Calculations on Mg2SnSiN4 in I-42m with PBEsol yield a bulk modulus of 158 GPa.

With HSE06, we obtain for tetragonal ordered RbBaAs0.5Sb0.5 in P4mm a volumetric mass density of 3.708 g/cm3, a mean nearest-neighbour distance of 3.386 Å, a lattice parameter a of 5.837 Å, a length of lattice vector c of 8.442 Å and an average distance from the Ba site to its 4 nearest neighbors of 3.374 Å.